Formula, System, Functional, Remark, "Ne projectile depth at deepest penetration (from the topmost host atom, positive downward) [Å]", Smallest projectile–Hf internuclear distance during the collision [Å], Smallest projectile–O internuclear distance during the collision [Å], Peak recoil kinetic energy of any single O atom in the slab [eV], Peak recoil kinetic energy of any single Hf atom in the slab [eV]
adsorbate-free monoclinic HfO2(-111), "one impact of a neutral 25 eV Ne atom, impacting along the normal, with in-plane distances of 0.80 Å from O (1.2 Å below the surface top) and 1.59 Å from Hf (1.2 Å below the surface top), at 0 K", r²SCAN molecular dynamics, "one trajectory, not a mean", 2.14, 1.66, 1.43, 9.84, 1.38